Simulation summary

Formula	Symmetry	Functional	Result
Hf2V3Ge	P63/mmc	DFT (r2SCAN)	Hf 5d contribution to N(E_F) in states per eV per Hf atom 0.44; V 3d contribution to N(E_F) in states per eV per V atom 0.51; Ge 4s contribution to N(E_F) in states per eV per Ge atom 0.016; Ge 4p contribution to N(E_F) in states per eV per Ge atom 0.12
Sr2Pd3AgAs4	P-4m2, no. 115	DFT (r2SCAN)	Sr 4d contribution to N(E_F) in states per eV per Sr atom 0.18; Pd 4d contribution to N(E_F) in states per eV per Pd atom 0.26; Ag 4d contribution to N(E_F) in states per eV per Ag atom 0.082; As 4s contribution to N(E_F) in states per eV per As atom 0.031; As 4p contribution to N(E_F) in states per eV per As atom 0.36
Sc2HfCo	Cmcm, no. 63	DFT (r2SCAN)	Sc 3d contribution to N(E_F) in states per eV per Sc atom 0.55; Hf 5d contribution to N(E_F) in states per eV per Hf atom 0.72; Co 3d contribution to N(E_F) in states per eV per Co atom 0.37
ordered BaRh2Sb1.5As0.5	P-4m2, no. 115	DFT (r2SCAN)	Ba 5d contribution to N(E_F) in states per eV per Ba atom 0.42; Rh 4d contribution to N(E_F) in states per eV per Rh atom 0.61; Sb 5s contribution to N(E_F) in states per eV per Sb atom 0.032; Sb 5p contribution to N(E_F) in states per eV per Sb atom 0.44; As 4s contribution to N(E_F) in states per eV per As atom 0.047; As 4p contribution to N(E_F) in states per eV per As atom 0.27
Ca3Pt2Au	P4/mmm	DFT (r2SCAN)	Ca 3d contribution to N(E_F) in states per eV per Ca atom 0.27; Pt 5d contribution to N(E_F) in states per eV per Pt atom 0.082; Au 5d contribution to N(E_F) in states per eV per Au atom 0.030
Hf2Cu7	C2/m, no. 12	DFT (r2SCAN)	Hf 5d contribution to N(E_F) in states per eV per Hf atom 1.17; Cu 3d contribution to N(E_F) in states per eV per Cu atom 0.14
Ni8BP2	C2/m	DFT (r2SCAN)	Ni 3d contribution to N(E_F) in states per eV per Ni atom 0.46; B 2p contribution to N(E_F) in states per eV per B atom 0.17; P 3p contribution to N(E_F) in states per eV per P atom 0.22
La2Cu5Zn12	R-3m, no. 166	DFT (r2SCAN)	La 5d contribution to N(E_F) in states per eV per La atom 1.25; La 4f contribution to N(E_F) in states per eV per La atom 0.11; Cu 3d contribution to N(E_F) in states per eV per Cu atom 0.098; Zn 3d contribution to N(E_F) in states per eV per Zn atom 0.010
Ti6Pt7Al16	Fm-3m	DFT (r2SCAN)	Ti 3d contribution to N(E_F) in states per eV per Ti atom 0.71; Pt 5d contribution to N(E_F) in states per eV per Pt atom 0.11; Al 3p contribution to N(E_F) in states per eV per Al atom 0.19
La3Rh4Sn2	C2/m, no. 12	DFT (r2SCAN)	La 5d contribution to N(E_F) in states per eV per La atom 0.47; La 4f contribution to N(E_F) in states per eV per La atom 0.064; Rh 4d contribution to N(E_F) in states per eV per Rh atom 0.38; Sn 5s contribution to N(E_F) in states per eV per Sn atom 0.031; Sn 5p contribution to N(E_F) in states per eV per Sn atom 0.45
Ca4YSe5	I4/mmm, no. 139	r2SCAN+rVV10	Ca 3d contribution to N(E_F) in states per eV per Ca atom 0.13; Y 4d contribution to N(E_F) in states per eV per Y atom 0.89; Se 4p contribution to N(E_F) in states per eV per Se atom 0.026
MgAu3Zn	P21/m	DFT (r2SCAN)	Au 5d contribution to N(E_F) in states per eV per Au atom 0.049; Zn 3d contribution to N(E_F) in states per eV per Zn atom 0.004
Pd2Zn3	R-3m, no. 166	DFT (r2SCAN)	Pd 4d contribution to N(E_F) in states per eV per Pd atom 0.11; Zn 3d contribution to N(E_F) in states per eV per Zn atom 0.005
ordered CaGa0.5Al1.5	R-3m, no. 166	DFT (r2SCAN)	Ca 3d contribution to N(E_F) in states per eV per Ca atom 0.37; Ga 4s contribution to N(E_F) in states per eV per Ga atom 0.051; Ga 4p contribution to N(E_F) in states per eV per Ga atom 0.34; Al 3p contribution to N(E_F) in states per eV per Al atom 0.32
ordered Zr0.5Ti0.5Rh2Zn	P4/mmm, no. 123	DFT (r2SCAN)	Zr 4d contribution to N(E_F) in states per eV per Zr atom 0.19; Ti 3d contribution to N(E_F) in states per eV per Ti atom 0.28; Rh 4d contribution to N(E_F) in states per eV per Rh atom 0.12; Zn 3d contribution to N(E_F) in states per eV per Zn atom 0.003
Ba6Y3Cu9O20	P-1, no. 2	DFT (r2SCAN)	Ba 5d contribution to N(E_F) in states per eV per Ba atom 0.027; Y 4d contribution to N(E_F) in states per eV per Y atom 0.004; Cu 3d contribution to N(E_F) in states per eV per Cu atom 0.21; O 2p contribution to N(E_F) in states per eV per O atom 0.14
Ca6Ag2Sn7	C2/m, no. 12	DFT (r2SCAN)	Ca 3d contribution to N(E_F) in states per eV per Ca atom 0.20; Ag 4d contribution to N(E_F) in states per eV per Ag atom 0.058; Sn 5s contribution to N(E_F) in states per eV per Sn atom 0.032; Sn 5p contribution to N(E_F) in states per eV per Sn atom 0.32
PdSn	P63/mmc, no. 194	DFT (r2SCAN)	Pd 4d contribution to N(E_F) in states per eV per Pd atom 0.28; Sn 5s contribution to N(E_F) in states per eV per Sn atom 0.067; Sn 5p contribution to N(E_F) in states per eV per Sn atom 0.50
In2CrF4	P2/m	r2SCAN+U+rVV10	In 5s contribution to N(E_F) in states per eV per In atom 0.086; In 5p contribution to N(E_F) in states per eV per In atom 0.19; Cr 3d contribution to N(E_F) in states per eV per Cr atom 0.16; F 2p contribution to N(E_F) in states per eV per F atom 0.027
SrCa3Pt	C2	DFT (r2SCAN)	Sr 4d contribution to N(E_F) in states per eV per Sr atom 0.59; Ca 3d contribution to N(E_F) in states per eV per Ca atom 0.38; Pt 5d contribution to N(E_F) in states per eV per Pt atom 0.064
Fe2RhGe	F-43m, no. 216	DFT (r2SCAN)	Fe 3d contribution to N(E_F) in states per eV per Fe atom 0.60; Rh 4d contribution to N(E_F) in states per eV per Rh atom 0.56; Ge 4s contribution to N(E_F) in states per eV per Ge atom 0.030; Ge 4p contribution to N(E_F) in states per eV per Ge atom 0.23
Ti4Mn3Ga	Pmmm, no. 47	DFT (r2SCAN)	Ti 3d contribution to N(E_F) in states per eV per Ti atom 0.63; Mn 3d contribution to N(E_F) in states per eV per Mn atom 0.91; Ga 4s contribution to N(E_F) in states per eV per Ga atom 0.024; Ga 4p contribution to N(E_F) in states per eV per Ga atom 0.19
CeFeRhSi2	I-4m2, no. 119	DFT (r2SCAN)	Ce 5d contribution to N(E_F) in states per eV per Ce atom 0.41; Ce 4f contribution to N(E_F) in states per eV per Ce atom 1.33; Fe 3d contribution to N(E_F) in states per eV per Fe atom 0.76; Rh 4d contribution to N(E_F) in states per eV per Rh atom 0.25; Si 3p contribution to N(E_F) in states per eV per Si atom 0.16
Sr3In4Ga2	C2/m, no. 12	DFT (r2SCAN)	Sr 4d contribution to N(E_F) in states per eV per Sr atom 0.33; In 5s contribution to N(E_F) in states per eV per In atom 0.019; In 5p contribution to N(E_F) in states per eV per In atom 0.32; Ga 4s contribution to N(E_F) in states per eV per Ga atom 0.032; Ga 4p contribution to N(E_F) in states per eV per Ga atom 0.22
Ba2Au3Ge5	Ibam	DFT (r2SCAN)	Ba 5d contribution to N(E_F) in states per eV per Ba atom 0.26; Au 5d contribution to N(E_F) in states per eV per Au atom 0.098; Ge 4s contribution to N(E_F) in states per eV per Ge atom 0.047; Ge 4p contribution to N(E_F) in states per eV per Ge atom 0.34
Ag8Ga2Sn	Imm2, no. 44	DFT (r2SCAN)	Ag 4d contribution to N(E_F) in states per eV per Ag atom 0.055; Ga 4s contribution to N(E_F) in states per eV per Ga atom 0.084; Ga 4p contribution to N(E_F) in states per eV per Ga atom 0.53; Sn 5s contribution to N(E_F) in states per eV per Sn atom 0.074; Sn 5p contribution to N(E_F) in states per eV per Sn atom 0.60
ZnAl5S8	F-43m, no. 216	DFT (r2SCAN)	Zn 3d contribution to N(E_F) in states per eV per Zn atom 0.003; Al 3p contribution to N(E_F) in states per eV per Al atom 0.10; S 3p contribution to N(E_F) in states per eV per S atom 0.047
ordered Zr0.5Ti0.5Co	P4/mmm, no. 123	DFT (r2SCAN)	Zr 4d contribution to N(E_F) in states per eV per Zr atom 0.78; Ti 3d contribution to N(E_F) in states per eV per Ti atom 0.67; Co 3d contribution to N(E_F) in states per eV per Co atom 0.21
GeAs	R3m, no. 160	r2SCAN+rVV10	Ge 4s contribution to N(E_F) in states per eV per Ge atom 0.009; Ge 4p contribution to N(E_F) in states per eV per Ge atom 0.008; As 4s contribution to N(E_F) in states per eV per As atom 0.003; As 4p contribution to N(E_F) in states per eV per As atom 0.024
La5Ru3In2	I213, no. 199	DFT (r2SCAN)	La 5d contribution to N(E_F) in states per eV per La atom 0.60; La 4f contribution to N(E_F) in states per eV per La atom 0.088; Ru 4d contribution to N(E_F) in states per eV per Ru atom 0.57; In 5s contribution to N(E_F) in states per eV per In atom 0.065; In 5p contribution to N(E_F) in states per eV per In atom 0.70
MgAu6Ge	P4/mmm, no. 123	DFT (r2SCAN)	Au 5d contribution to N(E_F) in states per eV per Au atom 0.10; Ge 4s contribution to N(E_F) in states per eV per Ge atom 0.077; Ge 4p contribution to N(E_F) in states per eV per Ge atom 0.67
LaPdPtIn	R3m, no. 160	DFT (r2SCAN)	La 5d contribution to N(E_F) in states per eV per La atom 0.62; La 4f contribution to N(E_F) in states per eV per La atom 0.085; Pd 4d contribution to N(E_F) in states per eV per Pd atom 0.16; Pt 5d contribution to N(E_F) in states per eV per Pt atom 0.21; In 5s contribution to N(E_F) in states per eV per In atom 0.040; In 5p contribution to N(E_F) in states per eV per In atom 0.62